First-principles data

## Si(001) with an overlayer of Si3N4, N atom (bonded to 3 Si at 1.68 to 1.87 Å; 0.0 Å from the defect's centre; 0.7 Å into the Si from the interface) at an N dangling bond (backed by two Si) (charge +1; 0.7 Å into the Si from the interface) in a stack
HSE06 hybrid DFT results
remark: one small model of the interface
IAO partial charge on N in the ground state: -1.02 e